Computed values

HSE06 on r²SCAN+rVV10 geometries gives the layered Ruddlesden-Popper perovskite Sr5Hf4O13 (no external stress) (remark: not checked against measurements) an energy relative to 4 perovskite SrHfO3 + 1 rock-salt SrO of 43.6 meV per formula unit.